Computed values

Task: estimate the PET-OMat-S (machine-learned potential) result for RbNaCu₂H₄ (F4̄3m).
Answer: lowest ω_opt(Γ) (< 0 if imaginary) -186.7 1/cm

Task: estimate the DFT-LDA result for Sn₂Hg₃Se₂Te₃ (C2/m).
Answer: D(E) averaged from about 0.2 eV below to about 0.2 eV above EF 0.328 states/eV per atom

Task: estimate the HSE06+D3 result for C₈H₈ClNO₆ (P1̄) (at 4 GPa) (remark: doubtful).
Answer: hole effective mass (harmonic mean over directions) 2.911 m₀

Q: What does DFT-LDA give for Ni₂Ag₂In₅Bi (P3m1) (at 1.5 GPa)?
A: The D(E) averaged from about 0.2 eV below to about 0.2 eV above EF is 0.456 states/eV per atom.